formula	case	functional	remark	static permittivity perpendicular to c (at fixed strain)	static permittivity along c (at fixed strain)
boron-doped wurtzite AlN (16.7% of cation sites)	(0001) film, +1% biaxial strain, one Al40B8N48 SQS	PBEsol	not checked against measurements	9.34	10.63